DFT results

At the PBEsol level, a neutral N interstitial in Ru4Ir (space group R-3m) (35-atom cell, Ru-rich) shows a formation enthalpy of 0.29 eV.
According to PBEsol, a neutral missing S atom (next to 1 Ca and 5 Sr) in Sr4CaS5 (space group I4/mmm) (30-atom cell, from the pure elements) has a formation enthalpy of 4.81 eV.